[ωB97M-V without VV10//ωB97X-D3(BJ)] gaseous Al(NEt2)3, name: tris(diethylamido)aluminium (remark: not checked against measurements): α_iso (static, electronic) = 29.6 Å³
[ωB97M-V without VV10//ωB97X-D3(BJ)] gaseous Mn(CO)4, name: tetracarbonylmanganese (remark: not checked against measurements; a ground state's spin is unsure): α_iso (static, electronic) = 15.9 Å³
[ωB97M-V without VV10//ωB97X-D3(BJ)] gaseous SnMe(NH2)2, name: diamido(methyl)tin (remark: not checked against measurements): α_iso (static, electronic) = 12.1 Å³
[ωB97M-V without VV10//ωB97X-D3(BJ)] gaseous [AlF3]2, name: aluminium trifluoride dimer (remark: not checked against measurements): α_iso (static, electronic) = 5.82 Å³